When LiSr2CuSb2 (P-6m2) (on the lattice of LiSr2CuAs2) is calculated with DFT-HSE06, the calculated band gap is 0.62 eV.
We ran DFT-HSE06 on Y4S4TeSe (C2/m) and found that its calculated band gap is 2.63 eV.
We ran HSE12 on In6GaNAs6 (R3m) and found that its calculated band gap is 0.00 eV.
We ran DFT-HSE06 on Rb2H2Se (C2/c) (on the lattice of Rb2H2Te) and found that its calculated band gap is 3.44 eV.
We ran HLE16 on Al2BPAs2 (P3m1) and found that its calculated band gap is 0.62 eV.
We ran mTASK on Mg2SnSiN4 (I-42m) (-1.5% uniaxial strain along [100]) and found that its calculated band gap is 2.58 eV.
We ran DFT-HSE06 on ordered In0.6Ga0.4As (R3m) (on the lattice of In3Ga2P5) and found that its calculated band gap is 0.91 eV.
When AgCN (P6mm) is calculated with sX-LDA, the calculated band gap is 3.13 eV.
We ran DFT-PBEsol on MgPt2Zn3 (P6/mmm) and found that its calculated band gap is 0.00 eV.
When ordered Ti1.5Hf0.5Cu (P4/mmm) is calculated with DFT-HSE06, the calculated band gap is 0.00 eV.
When SrCaAuSb (F-43m) (on the lattice of SrCaAuBi) is calculated with DFT-HSE06, the calculated band gap is 0.68 eV.
When In3GaAlSb5 (Cm) (at 4 GPa) is calculated with Hartree-Fock, the calculated band gap is 6.02 eV.